{"compound": "InAl4P5", "space_group": "R3m", "system": "-1% uniaxial strain along [0001]", "method": "DFT-PBE", "mean lateral strain ε_lat [%]": 0.214}
{"compound": "GeSiO4", "space_group": "C2221, no. 20", "system": "uniaxially strained by +1% along [001]", "method": "DFT-PBE", "mean lateral strain ε_lat [%]": -0.080}
{"compound": "RuNbB", "space_group": "P-62m, no. 189", "system": "uniaxially strained by -3% along [11-20]", "method": "DFT-PBE", "mean lateral strain ε_lat [%]": 1.041}
{"compound": "PdCo5", "space_group": "R32, no. 155", "system": "uniaxially strained by -1% along [1-100]", "method": "DFT-PBEsol", "mean lateral strain ε_lat [%]": 0.330}
{"compound": "BST50", "space_group": "P4/mmm, no. 123", "system": "uniaxially strained by +1.6% along [001]", "method": "DFT-PBE", "mean lateral strain ε_lat [%]": -0.388}
{"compound": "PdCo3", "space_group": "P-3m1, no. 164", "system": "uniaxially strained by -3% along [0001]", "method": "DFT-PBEsol", "mean lateral strain ε_lat [%]": 0.854}
{"compound": "RuCo4Si10", "space_group": "R-3m", "system": "-3% uniaxial strain along [0001]", "method": "DFT-PBE", "mean lateral strain ε_lat [%]": 1.093}
{"compound": "AlInN2", "space_group": "P3m1, no. 156", "system": "uniaxially strained by +2.25% along [1-100]", "method": "DFT-PBEsol", "mean lateral strain ε_lat [%]": -0.591}